Simulation summary

SiGe (P3m1) / DFT (PBE) / volume per atom: 22.1 Å3/atom
orthorhombic AgCu₂Sn (Cmcm, orthorhombic), (001) facet, t_film = 4.4 Å / DFT (PBEsol) / density of states N(E) averaged over approximately EF ± 0.2 eV: 0.514 states/eV per atom